Crystal & Space group & Case & Functional & Remark & Result \\
\hline
diffusion of the pair of substitutional Ti and a vacancy on Al sites in bulk CsCl-type IrAl & - & - & r2SCAN & not checked against measurements & migration barrier 3.67 eV \\
MoC & P6̄m2, no. 187 & Inᵢ migration & r2SCAN & not checked against measurements & migration barrier (within the (001) plane) 2.10 eV; upper bound on the migration barrier (in all three dimensions) 3.71 eV; solution energy at the highest saddle (against bulk In) 14.26 eV; energy of the true interstitial above the lowest form, where it takes a host atom's site 1.86 eV; migration barrier as a true interstitial, never resting on a host atom's site 3.25 eV \\
TaN & P6̄m2, no. 187 & Y diffusion via vacancies, on Ta's site, paired with a vacancy of Ta & r2SCAN & not checked against measurements; activation energies built on it missed their lab check & migration barrier (within the (001) plane) 3.91 eV; upper bound on the migration barrier (in all three dimensions) 4.19 eV; top of the highest hop in which the guest moves (above the lowest guest-vacancy pair) 1.73 eV \\
diffusion of the interstitial H along the Σ7 (321)[-111] symmetric tilt grain boundary in CsCl-type NiAl & - & - & r2SCAN & not checked against measurements & migration barrier (along [-111]) 0.41 eV; migration barrier (along [1-45]) 0.82 eV; migration barrier in the easiest direction minus the bulk's -0.15 eV; migration barrier in the easiest direction minus the bulk's, plus the segregation energy -0.68 eV \\
V₂AlC & P6₃/mmc, no. 194 & Nb diffusion via vacancies, on Al's site, paired with a vacancy of Al & PBEsol on r2SCAN geometries & not checked against measurements; activation energies built on it missed their lab check & migration barrier (within the (001) plane) 1.05 eV; top of the highest hop in which the guest moves (above the lowest guest-vacancy pair) 1.05 eV \\
RhAl & Pm3̄m, no. 221 & Ru diffusion via vacancies, on Rh's site, paired with a vacancy of Rh & PBEsol on r2SCAN geometries & not checked against measurements; activation energies built on it missed their lab check & migration barrier (in all three dimensions) 4.04 eV; top of the highest hop in which the guest moves (above the lowest guest-vacancy pair) 4.04 eV \\